First-principles data

Crystal & Case & Theory & Remark & Transition level above valence band of monoclinic HfO2 (+1/0) [eV] \\
\hline
O vacancy with added N near the interface of monoclinic HfO2(001) on amorphous SiO2 & 0.2 Å into the monoclinic HfO2 from interface 1 & hybrid DFT (HSE06) & one site in one model; a metastable level; includes a wider rearrangement of the stack; this method missed its lab check & 3.02 \\